Calculated properties

We ran r²SCAN on LaYB$_6$C$_6$ (space group R3m, No. 160) and found that its D(E) averaged from about 0.4 eV below to about 0.4 eV above E$_F$ is 0.166 states/eV per atom.
When the (010) ordered Na$_{0.5}$Li$_{0.5}$YSe$_2$ surface (space group C2/m, No. 12) (d$_{slab}$ = 4.1 Å) is calculated with PBEsol, the ionization potential is 5.54 eV.
When the (110) RuNiSi$_2$ surface (space group P4/mmm, No. 123) (d$_{slab}$ = 6.2 Å) is calculated with r²SCAN, the work function Φ is 4.78 eV.
We ran r2SCAN+D3(BJ) on the (110) surface of Mg2Si (space group Fm-3m) (9.0 Å film) (remark: doubtful: it includes the strain energy of another functional's geometry) and found that its surface energy σ is 1.04 J m-2.
When A15 Ta$_3$Ge (space group Pm-3n, No. 223) is calculated with PBE, the V/N is 17.3 Å³ per atom.
We ran PBEsol on CsSrCl$_3$ (cesium strontium chloride) (space group Cmcm, No. 63) (remark: without LO-TO splitting) and found that its maximum zone-center phonon frequency (no LO-TO splitting) is 225 cm^-1.
When a sheet of YOI (space group P4/nmm) (1 layer) is calculated with LDA, the electron affinity (EA) is 3.08 eV.
We ran PBEsol on the (0001) hcp cadmium surface (d$_{slab}$ = 13.2 Å) and found that its surface energy σ is 0.33 J m-2. Measurements on Cd (phase not stated) find a mean surface energy of 0.675 J/m² (563 to 573 K).
When InPN$_2$O (space group Cm, No. 8) is calculated with HSE06@PBE, the computed band-gap energy is 3.73 eV.
We ran r²SCAN on the (010) Nb$_6$AsP$_5$ surface (space group Imm2, No. 44) (d$_{slab}$ = 15.1 Å) and found that its computed band-gap energy is 0.00 eV.
We ran r2SCAN+rVV10 on a two-dimensional structure of BiTeI (bismuth telluroiodide) (space group P3m1, No. 156) (2L) and found that its energy of cleavage is 0.25 J m-2.
We ran PW91 on the (0001) MoPb$_2$ surface (space group P6$_2$22, No. 180) (d$_{slab}$ = 10.1 Å) (remark: doubtful: it includes the strain energy of another functional's geometry) and found that its surface energy σ is -0.15 J m-2.
We ran PBE on the (110) PbGe surface (space group F-43m, No. 216) (d$_{slab}$ = 11.4 Å) and found that its surface energy σ is 0.49 J m-2.
We ran AM05 on γ′-Fe$_4$C and found that its magnetic moment is 1.63 μB/atom.
When I substituting for Se (site 1 of 3) in Rb2GeSe3 (space group C2/m) (16.7% I) is calculated with optB88-vdW (remark: doubtful), the net spin magnetisation per cell is 0.475 Bohr magnetons and the maximum local spin moment is 0.108 Bohr magnetons.
When ReRu (space group P-3m1, No. 164) is calculated with PBEsol (remark: doubtful: it includes the strain energy of another functional's geometry), the enthalpy of formation is -0.02 eV per atom.